Simulation summary

InAlTi₆C₂ in Pmma, No. 51 by PBEsol → longest distance from Al to its first shell of neighbours 2.947 Å